{"compound": "Sn2Ge2P2IBr", "system": "sheet", "method": "DFT (LDA)", "remark": "doubtful: it includes the strain energy of another functional's geometry", "ΔE_mix vs. isostructural 2D SnGePI and 2D SnGePBr [meV atom⁻¹]": 1.047}